{"compound": "trigonal Pu2O2S", "space_group": "P-3m1", "system": "uniaxial [0001] strain of +2.4%", "method": "HSE", "calculated energy band gap [eV]": 0.76}
{"compound": "tetragonal CdRhSr2N", "space_group": "P4/mmm", "system": "uniaxial [001] strain of +1%", "method": "LDA", "density of states N(E) averaged over approximately E_F ± 0.2 eV [states/eV per atom]": 0.389, "E_strain [meV per atom]": 1.742, "uniaxial stress σ (positive in tension) [GPa]": 2.545}
{"compound": "monoclinic AlSc2YN4", "space_group": "C2/m", "system": "(010) biaxial strain, ε = -1%", "method": "SCAN", "CBM effective mass [m_0]": 0.31}
{"compound": "monoclinic HfBaSb2O8", "space_group": "C2/m", "method": "r²SCAN", "E_form [eV/atom]": -2.32}
{"compound": "hexagonal Pt3PdCo4", "space_group": "P-6m2", "method": "PBEsol+SOC", "density of states N(E) averaged over approximately E_F ± 0.2 eV [states/eV per atom]": 1.001, "maximum local spin moment [μB]": 1.890, "maximum absolute site-resolved orbital moment m_orb [μB]": 0.079}
{"compound": "orthorhombic ordered NaIn0.5Ga0.5Te2", "space_group": "Amm2", "method": "LAK", "CBM effective mass [m_0]": 0.17}
{"compound": "rhombohedral GaNb2C", "space_group": "R-3m", "method": "r²SCAN", "crystal density [g/cm³]": 7.609, "⟨d_NN⟩ [Å]": 2.347, "unit cell dimension a [Å]": 3.149, "lattice parameter c [Å]": 20.39, "⟨d_NN⟩ (Nb site, 3-fold coordination) [Å]": 2.178, "experiment": "GaNb2C (P63/mmc): density 7.73 g/cm³"}
{"compound": "Cr4Al", "space_group": "I4/m", "method": "HSE", "calculated energy band gap [eV]": 0.00}